First-principles data

PET-OMat-S (machine-learned potential) predicts that Bi2AsSeCl (I-4m2) (at 2 GPa) has a volume per atom of 27.3 Å³ per atom. PET-OMAD-S (machine-learned potential) predicts that Ta3WTi2C6 (P-3m1) has a volume per atom of 10.5 Å³ per atom.